First-principles data

monoclinic ordered Mg0.5Hg0.5Se(010) surface (Cm), 6.4 Å thick; PBEsol; ionization potential 5.67 eV
monoclinic LaNb2O6(110) surface (C2/m), 14.7 Å thick; HSE06; ionization potential 4.04 eV
TlPbBr3 (Cmcm), (100) surface, 8.7 Å film; PBEsol; ionization potential 6.05 eV
RbGaPH (P3m1), (11-20) surface, 3.9 Å film; HSE06; ionization potential 3.85 eV
orthorhombic YWN3(100) surface (Ama2), 5.6 Å thick; HSE06; ionization potential 4.85 eV
K3BAs2 (C2/c), (110) surface, 12.6 Å film; r²SCAN; ionization potential 2.95 eV
rhombohedral ordered Mg0.25Cd0.75S0.25Te0.75(11-20) surface (R3m), 8.9 Å thick; HISS; ionization potential 6.36 eV
Zr2VSe6 (R-3), sheet, 2 layers; HISS; ionization potential 6.05 eV
V2O5 (P21/c), sheet, 2 layers; HSE06+D3(BJ); ionization potential 9.89 eV
rhombohedral ordered In0.2Al0.8As0.8Sb0.2(11-20) surface (R3m), 8.3 Å thick; PBEsol; ionization potential 5.15 eV
monoclinic MgBe2S3(010) surface (Cc), 5.5 Å thick; r²SCAN; ionization potential 6.09 eV
tetragonal ordered In0.8Ga0.2As(100) surface (I-4), 19.0 Å thick; HSE06; ionization potential 4.89 eV
monoclinic Rb2ZrCl4Br2(010) surface (C2/m), 3.6 Å thick; PBEsol; ionization potential 6.83 eV
monoclinic Ag2AuGaF6(010) surface (C2/m), 8.5 Å thick; HISS; ionization potential 8.03 eV
orthorhombic CsOsNO3(010) surface (Pnma), 3.6 Å thick; HISS+SOC; ionization potential 8.35 eV
trigonal Hf3S4Se2 (P31m), sheet, N = 3 layers; HSE06+D3 (remark: doubtful); ionization potential 6.52 eV